Computed values

Crystal; Symmetry; System; experiment; Functional; Result
Hf3ZrTiN5; Imm2; +0.75% biaxial strain in the (001) plane; -; r2SCAN; "lattice parameter a 3.194 Å; unit-cell edge length b 4.520 Å; unit-cell edge length c 15.79 Å; density ρ 10.85 g/cc; mean NN distance 2.225 Å; shortest Zr–neighbor distance in the first coordination shell 2.252 Å"
YSc4In2N7; Cm; +1.2% uniaxial strain along [010]; -; PBEsol; "lattice parameter a 14.06 Å; unit-cell edge length b 3.292 Å; unit-cell edge length c 7.885 Å; density ρ 5.834 g/cc; mean NN distance 2.244 Å; shortest In–neighbor distance in the first coordination shell 2.229 Å"
Sr3Nb2TiO9; P-3m1; -; -; PBEsol; "lattice parameter a 5.625 Å; unit-cell edge length c 6.896 Å; density ρ 5.630 g/cc; mean NN distance 2.145 Å"
W3MoS8; P-6m2; -; -; PBE+D3(BJ); "lattice parameter a 3.152 Å; unit-cell edge length c 24.23 Å; density ρ 7.199 g/cc; mean NN distance 2.405 Å"
Pb2TiSnO6; P4/mmm; -; -; PBE; "lattice parameter a 5.709 Å; unit-cell edge length c 4.064 Å; density ρ 8.486 g/cc; mean NN distance 2.164 Å"
ZrTa2Mo; P2/m; at 10 GPa; -; PBE; "lattice parameter a 2.895 Å; unit-cell edge length b 4.595 Å; unit-cell edge length c 5.414 Å; density ρ 12.94 g/cc; mean NN distance 2.765 Å; mean distance d_avg of the 14 nearest atoms from the Ta site 3.031 Å"
La2NiO4; Fmmm; +1.2% biaxial strain in the (110) plane; unstrained La2NiO4 (Fmmm): density = 7.02 g/cm³ (powder, 298 K, from literature cell parameters, X-ray density); PBEsol; "lattice parameter a 5.338 Å; unit-cell edge length b 5.477 Å; unit-cell edge length c 12.56 Å; density ρ 7.244 g/cc; mean NN distance 2.127 Å; shortest Ni–neighbor distance in the first coordination shell 1.912 Å"
CdZnSSe; P3m1; -; -; PBEsol; "lattice parameter a 4.009 Å; unit-cell edge length c 6.716 Å; density ρ 5.130 g/cc; mean NN distance 2.438 Å; shortest Cd–neighbor distance in the first coordination shell 2.503 Å; distance from cadmium to the furthest atom in its first coordination sphere 2.572 Å"
Sr2RhO4; I4/mmm; at 5 GPa; Sr2RhO4 (K2MgF4 type, I4/mmm) at ambient pressure: a = 3.85, c = 12.9 Å; PBEsol; "lattice parameter a 3.831 Å; unit-cell edge length c 12.40 Å; density ρ 6.240 g/cc; mean NN distance 2.077 Å; shortest Sr–neighbor distance in the first coordination shell 2.373 Å; distance from strontium to the furthest atom in its first coordination sphere 2.718 Å"
HfZr2TiN4; Fmmm; -; -; PBEsol; "lattice parameter a 6.320 Å; unit-cell edge length b 6.328 Å; unit-cell edge length c 8.922 Å; density ρ 8.654 g/cc; mean NN distance 2.227 Å"
MgSiN2; R3m; -; MgSiN2 (Pna21): density = 3140 kg/m³ (ceramic, 300 K); PBE; "lattice parameter a 3.098 Å; unit-cell edge length c 15.98 Å; density ρ 3.015 g/cc; mean NN distance 1.794 Å; shortest Si–neighbor distance in the first coordination shell 1.645 Å; distance from silicon to the furthest atom in its first coordination sphere 1.645 Å"
Ga3AlO6; R3; -; -; PBE; "lattice parameter a 5.001 Å; unit-cell edge length c 13.51 Å; density ρ 5.656 g/cc; mean NN distance 1.927 Å; shortest Al–neighbor distance in the first coordination shell 1.897 Å; distance from aluminum to the furthest atom in its first coordination sphere 1.986 Å"